compound & space group & system & method & remark & result \\
\hline
Y$_{2}$MgSe$_{4}$ spinel & - & Se self-interstitial & r²SCAN+rVV10 with HSE06 band edges & - & unpaired electron number in the q = +2 state 0.00; unpaired electron number in the q = +1 state 1; unpaired electron number in the q = 0 state 0.00 \\
monoclinic ZrO2 & P21/c & Ru on Zr's site & r²SCAN with HSE06 band edges & further charges may be stable & unpaired electron number in the q = +4 state 0.00; unpaired electron number in the q = +3 state 1; unpaired electron number in the q = +2 state 2; unpaired electron number in the q = +1 state 3; unpaired electron number in the q = -1 state 1; unpaired electron number in the q = -2 state 0.00 \\
tetragonal InAlN$_{2}$ & I$\bar{4}$2d & substitutional Ni impurity at the In site & r²SCAN with HSE06 band edges & - & unpaired electron number in the q = +2 state 1; unpaired electron number in the q = +1 state 2; unpaired electron number in the q = 0 state 3; unpaired electron number in the q = -1 state 2 \\
tetragonal AgHg$_{2}$AlS$_{4}$ & I$\bar{4}$2m & substitutional N impurity at the S site & r²SCAN with HSE06 band edges & further charges may be stable & unpaired electron number in the q = +1 state 0.00; unpaired electron number in the q = 0 state 1; unpaired electron number in the q = -1 state 0.00 \\
3C-SiC & F-43m & Nb on Si's site & r²SCAN with HSE06 band edges & further charges may be stable & unpaired electron number in the q = +1 state 0.00; unpaired electron number in the q = 0 state 1 \\
orthorhombic magnesium germanium nitride & - & substitutional Li impurity at the Mg site & r²SCAN with HSE06 band edges & further charges may be stable & unpaired electron number in the q = 0 state 1; unpaired electron number in the q = -1 state 0.00 \\
cubic In$_{4}$As$_{3}$P & P$\bar{4}$3m & P-on-In antisite defect & r²SCAN+rVV10 with HSE06 band edges & further charges may be stable & unpaired electron number in the q = +2 state 0.00; unpaired electron number in the q = +1 state 1 \\
tetragonal Ag$_{2}$BeSiSe$_{4}$ & I$\bar{4}$ & substitutional Al impurity at the Si site & r²SCAN with HSE06 band edges & - & unpaired electron number in the q = 0 state 1; unpaired electron number in the q = -1 state 0.00 \\
orthorhombic Bi$_{3}$B$_{5}$O$_{12}$ & Pnma & vacancy on the B sublattice, 8d: 0.13, 0.6, 0.23 & r²SCAN+rVV10 with HSE06 band edges & - & unpaired electron number in the q = +1 state 0.00; unpaired electron number in the q = 0 state 1; unpaired electron number in the q = -1 state 0.00; unpaired electron number in the q = -3 state 0.00 \\
CaCN2 & R-3m & Ca vacancy & r²SCAN with HSE06 band edges & - & unpaired electron number in the q = 0 state 0.00; unpaired electron number in the q = -1 state 1; unpaired electron number in the q = -2 state 0.00 \\
orthorhombic BaSiN$_{2}$ & Cmce & Si-on-N antisite defect, Wyckoff position 8f (0, 0.1, 0.42) & r²SCAN with HSE06 band edges & further charges may be stable & unpaired electron number in the q = +3 state 0.00; unpaired electron number in the q = +1 state 2; unpaired electron number in the q = 0 state 1; unpaired electron number in the q = -1 state 0.00 \\
orthorhombic BaMgO$_{2}$ & Cmcm & vacancy on the Ba sublattice & r²SCAN with HSE06 band edges & further charges may be stable & unpaired electron number in the q = 0 state 0.00; unpaired electron number in the q = -1 state 1; unpaired electron number in the q = -2 state 0.00 \\